DFT results

formula	space group	system	theory	remark	result
W8SiSe15	No. 156	-	r²SCAN+rVV10	-	lattice constant a 6.643 Å; c lattice constant 12.97 Å
Al8AsSb7	No. 156	substitutional Sn on the Sb site (site 2 of 7), 1 of 21 replaced	r2SCAN	-	substitution energy 1.38 eV
Ti2NbCN2	No. 107	-	PET-OMat-S (machine-learned potential)	-	incompressibility 260 GPa
Mg2AgInS4	I-42m	Bi substituting for S, 12.5% Bi	r2SCAN	-	lattice constant a 5.921 Å; c lattice constant 11.39 Å; average bond length at the dopant site (4 nearest neighbors) 2.814 Å; change in average atomic volume 5.642 %
Mg2CdZn4O7	No. 8	neutral F interstitial defect, 28-atom supercell	HSE06	-	computed largest E_g near the Fermi energy 2.507 eV; computed gap between the highest occupied and lowest unoccupied levels 0.000 eV; net spin magnetic moment per cell 1 μB; largest single-site spin moment (m_max) 0.222 μB
Ba3RuPd4Au4	No. 3	-	HSE06	-	computed VBM–CBM gap 0.00 eV
Sc4RuRh2Sn	No. 166	neutral Sc vacancy (11-fold site), 32-atom cell, μ_i = μ_i(pure element)	PET-OMAD-S (machine-learned potential)	-	formation energy 2.02 eV
Y2CN2O2	No. 164	-	PBEsol	-	computed E_g (direct) 3.923 eV
La6RhCo2	P-31m	(11-20) surface, 10.4 Å film	HSE06	-	computed VBM–CBM gap 0.00 eV
IrRhCoNi	No. 160	(11-20) facet, film thickness 5.3 Å	r2SCAN	-	density of states within about 0.2 eV of the Fermi energy 1.170 states/eV per atom; spin polarisation in the vicinity of the Fermi level -28.12 %; largest single-site spin moment (m_max) 2.217 μB
Ba3Ga2	No. 127	neutral Ba vacancy (4-fold site), 30-atom supercell	r2SCAN	-	average nearest-neighbor outward relaxation at the defect site 0.126 Å; displacement d_max of the most displaced host atom 0.294 Å
Pb5Sn2Se7	No. 2	neutral Pb-on-Se antisite (next to 4 Pb and 2 Sn), 28-atom supercell	PBEsol	-	computed gap between the highest occupied and lowest unoccupied levels 0.000 eV
Ge	No. 96	Nb at a substitutional site (site 2 of 2), 1 of 24 replaced	PBEsol	-	computed gap between the highest occupied and lowest unoccupied levels 0.000 eV
Ti2CO	-	film with its surfaces parallel to the (110) planes, t ≈ 8 Å, outermost Ti atoms replaced with Ni	PBEsol+DMFT	-	computed VBM–CBM gap 0.00 eV
SbSeO	No. 5	free-standing 2D crystal, 2-layer	r²SCAN+D3(BJ)	-	E_vac − E_CBM 3.61 eV
ScGa2CrO6	No. 146	-	mBJ	doubtful	hole effective mass (harmonic mean over directions) 3.930 mₑ
Mn5FeCo6	No. 65	-	MEAM (force field)	-	volume 11.4 Å3/atom
La4Co3NiO10	No. 2	-	MACE-MPA-0 (machine-learned potential)	-	incompressibility 107 GPa
AuGa2	No. 139	at a (001) biaxial strain of -1%	PBEsol	-	lattice constant a 4.258 Å; c lattice constant 6.235 Å
Zr6Se3S	No. 38	-	HSE06	-	volume 21.5 Å3/atom
Sr2Ag	No. 140	(101) facet, film thickness 13.2 Å	r2SCAN	-	density of states within about 0.2 eV of the Fermi energy 0.802 states/eV per atom
CrAl4	No. 87	-	SevenNet-l3i5 (machine-learned potential)	doubtful: it relaxed to a cell whose proportions differ from the given one's by over 8%	G_Hill 35.47 GPa; polycrystalline Young's modulus (Hill) 96.49 GPa; stiffness matrix element C11 172.9 GPa; stiffness matrix element C12 91.38 GPa; stiffness matrix element C13 98.31 GPa; stiffness matrix element C33 126.2 GPa
Ruddlesden-Popper Ba2ZrO4	-	substitutional C on the O site (next to 2 Zr), 1 of 20 replaced	PBEsol	-	substitution energy 9.19 eV
FrNa2SbS4	No. 121	(100) facet, film thickness 7.3 Å	HSE06	-	E_vac − E_CBM 3.01 eV
RaSr2S3	No. 164	(11-20) facet, film thickness 8.7 Å	r²SCAN+SOC	doubtful: it includes the strain energy of another functional's geometry	surface energy γ 0.77 J/m2
Y2Ag2Sn	No. 127	(100) facet, film thickness 15.2 Å	r2SCAN	-	electron work function 3.13 eV
Y3PdAg2	No. 123	(110) facet, film thickness 10.0 Å	HSEsol	doubtful: it includes the strain energy of another functional's geometry	surface energy γ 1.11 J/m2
Ti2Nb3MoSi2	No. 5	-	PET-MAD-S 1.6 (machine-learned potential)	-	G_Hill 76.76 GPa; polycrystalline Young's modulus (Hill) 197.0 GPa; highest zone-center phonon frequency of the computed cell 302.9 cm-1; excess enthalpy over a mechanical mixture of P-4m2 Nb5MoSi2 and P-4m2 Ti5MoSi2 -18.55 meV/atom; Poisson's ratio (Voigt–Reuss–Hill average) 0.283; longitudinal sound speed in the polycrystalline material 6.039 km s⁻¹
Mo2W3Al	Cm	-	EAM (force field)	-	incompressibility 242 GPa
YWN3	No. 15	(001) facet, film thickness 5.8 Å	PBEsol	-	surface energy γ 1.34 J/m2
BaGa4Al3	P4/mmm	-	r²SCAN+SOC	-	density of states within about 0.4 eV of the Fermi energy 0.269 states/eV per atom
HfNiGe	No. 62	-	PBEsol	-	density of states within about 0.4 eV of the Fermi energy 0.397 states/eV per atom